Calculated properties

According to ωB97M-V//ωB97X-D3(BJ), e + CFClI2 → Cl + CFI2+ + 2e (dissociative ionization, gas phase) has a thermochemical threshold energy at 0 K of 10.82 eV.
At the r²SCAN+rVV10 level, AlMe2(OiPr) adsorbed on bare Ni(111) (coverage 1.20 per nm², intact) (remark: at best metastable, as a reacted form is lower in r2SCAN+rVV10) shows a deformation energy of the surface of 0.30 eV, a deformation energy of the adsorbate of 2.23 eV, an interaction energy of the deformed adsorbate and surface of -4.33 eV and a nonlocal dispersion term of the adsorption energy of -0.74 eV.
According to harmonic transition-state theory on RPBE//rev-vdW-DF2, splitting of adsorbed cyclo[CH(SiI3)CHCHCHCH] into adsorbed Cp and adsorbed SiI3 on the Si-terminated (10-12) facet of TaSi2 has a log10 of the backward rate constant in s⁻¹ (300 °C, per site at unit coverages) of -0.6 and a log10 of the reaction probability per collision from the gas (300 °C) of -16.3.
At the r²SCAN+rVV10 level, the etch step NF3(g) → F (on 1 Ti) + NF2 (on 1 Ti), where the NF2 is held only through its F, with no bond from its N to the surface (NF3 breaking its N-F bond) on tetragonal SrTiO3(001) (clean, TiO2-terminated) (1.21 nm² cell) (remark: not checked against measurements) shows an activation barrier (from the adsorbed state) of 0.38 eV, a transition-state energy (relative to the separated reactants) of -0.09 eV and an overall barrier (largest rise from any state to a later one) of 0.38 eV.
According to ωB97X-D3(BJ), gaseous TiCl3(OEt)⁺ (doublet, cation of: trichloro(ethoxo)titanium) (remark: the ion is at best metastable) has a highest Hirshfeld spin population on one Cl atom of 0.03 and a Hirshfeld spin population on the ethoxo ligand of 0.94.
According to CCSD(T)//ωB97X-D3(BJ), neutral loss of SH on electron ionization of gaseous Bi(SH)3 (products: Bi(SH)2⁺ + SH + 2 e⁻) (remark: not checked against measurements) has a thermochemical threshold energy at 0 K of 9.55 eV.
At the HSE06 level, an interstitial Ti atom located within the sheet of suspended monolayer InSe (remark: the same atoms are lower as another defect; such values missed their lab check) shows a transition level above valence band (+1/0) of 1.31 eV, a transition level below conduction band (+1/0) of 0.96 eV, a transition level relative to the vacuum level (+1/0) of -5.13 eV, a transition level above valence band (0/-1) of 2.03 eV, a transition level below conduction band (0/-1) of 0.24 eV and a transition level relative to the vacuum level (0/-1) of -4.41 eV.
According to RPBE//rev-vdW-DF2, the reaction Rh(acac)2* + H* → Rh(acac)* + Hacac* on Rh(211) (Hacac: acetylacetone (enol), acac: acetylacetonate) (remark: this method puts whole depositions too far uphill) has a reaction energy (each species adsorbed separately) of -0.33 eV.
At the r²SCAN + T-matrix and Boltzmann transport level, Mg on Si's site in β-Si3N4 (space group P63/m) (charge -2, no free-carrier scattering, averaged over directions) (remark: this method missed its lab check on dopants that give free carriers; the defect's scattering is probably a little low; this method makes the pure crystal's conductivity far too high) shows a lattice thermal conductivity at 300 K (1e17 defects/cm³) of 205 W/(m K), a lattice thermal conductivity at 300 K (1e18 defects/cm³) of 202 W/(m K), a lattice thermal conductivity at 300 K (1e19 defects/cm³) of 179 W/(m K), a lattice thermal conductivity at 300 K (1e20 defects/cm³) of 107 W/(m K) and a lattice thermal conductivity at 300 K (1e21 defects/cm³) of 44.4 W/(m K).
At the r²SCAN+rVV10 level, initially bare Si0.5Ge0.5(100), with buckled dimers (p(2×2)), after adsorbing 13.1 F per nm² (1.23 nm² cell) (remark: a rebuilt layer, which a real surface needn't reach; one random arrangement of the alloy) shows a number of broken back bonds in the cell of 9.
According to r²SCAN-D4//ωB97X-D3(BJ), the gas-phase dissociation P(NMe2) → P + NMe2 (remark: not checked against measurements) has a bond dissociation energy at 0 K of 2.67 eV.
According to optB88-vdW//r²SCAN+rVV10, the reaction O-H* + Ru(tmm)(CO)3 → O-Ru(CO)3(tmm·H)* (Ru(tmm)(CO)3 = tricarbonyl(trimethylenemethane)ruthenium) at a full inhibitor layer of butanethiol (bound by BuSH + OH* → C4H9S* + H2O; 3.3 per nm²) on amorphous HfO2 with 6.7 OH/nm² (1.19 nm² cell) (remark: not checked against measurements; one patch of a glass that a learned potential made) has a reaction energy (from the separated reactants to the adsorbed products) of 0.64 eV.